DFT results

molybdenum(IV) selenide, two-dimensional structure, -1.5% in-plane biaxial strain / GGA-PBEsol / E_strained − E_unstrained 7.021 meV atom⁻¹ / avg. in-plane σ2D (tension > 0) -2.263 N/m
LaCo2GeSi (I4mm, no. 107), -2.25% biaxial (110) strain at constant perpendicular cell length / MACE-MPA-0 (machine-learned potential) / E_strained − E_unstrained 15.15 meV atom⁻¹ / average in-plane normal stress (+ tensile, − compressive) -6.858 GPa